First-principles data

Calculations on NaLi2Au (space group Fm-3m, #225) with DFT-r2SCAN yield an E_f of -0.30 eV/atom.
Calculations on Lu2NiRu (space group Fm-3m, #225) with DFT-PBEsol yield an E_f of -0.44 eV/atom.
With r²SCAN+rVV10, we obtain for In5N3 (space group P3m1, #156) an E_f of -0.07 eV/atom.
With DFT-r2SCAN, we obtain for LiMg2Au (space group Fm-3m) an E_f of -0.49 eV/atom.
Calculations on cubic spinel zinc aluminum sulfide with r²SCAN+rVV10 yield an E_f of -1.22 eV/atom.
With r²SCAN+rVV10, we obtain for RbCdAs (space group P63/mmc, #194) an E_f of -0.51 eV/atom.
With DFT-r2SCAN, we obtain for ScGa3Al2 (space group P-3m1, #164) an E_f of -0.33 eV/atom.
Calculations on LaRh5Pd2In9 (space group Amm2, #38) with DFT-r2SCAN yield an E_f of -0.54 eV/atom.
With r²SCAN+rVV10, we obtain for CoRuZnB2 (space group Amm2, #38) an E_f of -0.18 eV/atom.
Calculations on La2Co2I (space group P63/mmc, #194) with r²SCAN+rVV10 yield an E_f of -0.60 eV/atom.
With DFT-PBEsol, we obtain for Lu3ZnC (space group Pm-3m, #221) an E_f of -0.29 eV/atom.
Calculations on Ni3SbH (space group Pm-3m, #221) with DFT-r2SCAN yield an E_f of -0.08 eV/atom.
With DFT-r2SCAN, we obtain for Ba2OF2 (space group P-3m1, #164) an E_f of -3.57 eV/atom.
With r²SCAN+rVV10, we obtain for RbKTe2 (space group Pmc21, #26) an E_f of -1.02 eV/atom.
Calculations on MoO3 (molybdic anhydride) (space group Pc, #7) with r²SCAN+rVV10 yield an E_f of -2.08 eV/atom. Experimentally, MoO3 (molybdite, Pnma) has a formation enthalpy of -745.2 kJ/mol (298 K).
With DFT-r2SCAN, we obtain for SrSn2P2 (space group R-3m) an E_f of -0.60 eV/atom.
With r²SCAN+rVV10, we obtain for Pb3IBrF4 (space group I4mm, #107) an E_f of -2.04 eV/atom.
Calculations on LiAgAl2 (space group P4/mmm, #123) with DFT-r2SCAN yield an E_f of -0.12 eV/atom.
With r²SCAN+rVV10, we obtain for NaCuCO3 (space group Pnma, #62) an E_f of -1.44 eV/atom.
Calculations on K3BaMgSi (space group P4/nmm, #129) with DFT-r2SCAN yield an E_f of -0.20 eV/atom.
Calculations on Cs3SbTe3 (space group R3m, #160) with r²SCAN+rVV10 yield an E_f of -0.96 eV/atom.
With DFT-r2SCAN, we obtain for Li2SiF6 (lithium silicofluoride) (space group P321, #150) an E_f of -3.38 eV/atom. Measurements on it find a formation enthalpy of -704.4 kcal/mol (298 K).
Calculations on AgBiSe2 (space group I41/amd) with r²SCAN+rVV10 yield an E_f of -0.28 eV/atom. Measurements on AgBiSe2 (P-3m1) find a formation enthalpy of -94.1 kJ/mol (298 K, EMF).
Calculations on AuBrCl2 (space group C2221, #20) with rev-vdW-DF2 yield an E_f of -0.26 eV/atom.